First-principles data

pyrochlore Y2Hf2O7 (Fd-3m) by GGA-PBE (remark: doubtful: the differences between the cells may be largely numerical noise or rounding) → hole effective mass (harmonic mean over directions) 0.774 m_0
W2Ta3C5 (#139), pressurized to 6 GPa by r²SCAN → calculated energy band gap 0.00 eV